Computed values

Within r2SCAN, CuZn2InSe4 in Cm, no. 8 is found to have a magnetization M of 0.0 μ_B/atom.

Sr3(AsO4)2 in R-3m was studied in r2SCAN, where its magnetization M equals 0.0 μ_B/atom.

AgVI3 in R-3 was studied in r2SCAN (remark: the magnetic order is undecided), where its magnetization M equals 0.6 μ_B/atom.

Within HSEsol, Sr2CdTeO6 in P21/c is found to have a magnetization M of 0.0 μ_B/atom.

Within r2SCAN, Ti4AlGe6Si in I-4m2, no. 119 is found to have a magnetization M of 0.0 μ_B/atom.

cadmium silicon phosphide chalcopyrite was studied in r2SCAN, where its magnetization M equals 0.0 μ_B/atom.

Within r2SCAN, Mn5Co3 in Cmmm, no. 65 is found to have a magnetization M of 1.7 μ_B/atom.

Ba2GaGe in Amm2, no. 38 was studied in r2SCAN, where its magnetization M equals 0.0 μ_B/atom.

Sc3Co8Sn in R3m, no. 160 was studied in r2SCAN, where its magnetization M equals 0.9 μ_B/atom.

Within r2SCAN, Sc11Ru4 in Fm-3m, no. 225 is found to have a magnetization M of 0.0 μ_B/atom.

CuSbSe in Pnma, no. 62 was studied in vdW-DF-cx, where its magnetization M equals 0.0 μ_B/atom.

LiHP2O6 in C2/c, no. 15 was studied in r2SCAN, where its magnetization M equals 0.0 μ_B/atom.